We ran PBE0-D3(BJ)/SMD//B3LYP-D4 on the aqueous cleavage of the Si-H bond of Si(OSiH3)3-H (a cluster model of silicon's native oxide) by OH⁻ with N(CH3)4⁺ (3 further explicit waters, etchant at 1 mol/L, its parts already together, associative path) (remark: this method missed its lab check; the change with temperature is unreliable) and found that its common logarithm of the transition-state theory (TST) rate per bond per second with 1 molar pre-associated etchant at 80 °C is 3.7.

We ran r2SCAN-D4/SMD//B3LYP-D4 on the Ge-O hydrolysis step in acidic wet etching of GeO2 (modeled by the GeCl(OH)2-OGeH3 cluster) with aqueous H3O⁺ (3 further explicit waters, etchant at 1 mol/L, associative path) (remark: this method missed its lab check; the change with temperature is unreliable) and found that its log10 of the Eyring rate constant per bond (s⁻¹) at 80 °C and 1 M etchant is 4.1 and its log10 of the Eyring rate constant per bond (s⁻¹) at 160 °C and 1 M etchant is 3.7.